DFT results

When Al4Ga2N3P3 (P3m1) is calculated with PET-MAD-S 1.6 (machine-learned potential), the elastic modulus C44 is 60.55 GPa, the Hill-averaged Poisson ratio is 0.271, the empirical-model Hv is 9.951 GPa, the polycrystalline longitudinal elastic wave velocity vl is 7.726 km s⁻¹, the vt (polycrystal) is 4.329 km s⁻¹ and the Debye temperature ΘD from the average sound velocity is 581.1 K.
We ran r2SCAN on Mn8Ir (I4/mmm) (remark: not the ground state; doubtful) and found that its elastic modulus C44 is 202.5 GPa, its Hill-averaged Poisson ratio is 0.290, its polycrystalline longitudinal elastic wave velocity vl is 6.994 km s⁻¹, its vt (polycrystal) is 3.801 km s⁻¹ and its Debye temperature ΘD from the average sound velocity is 569.3 K.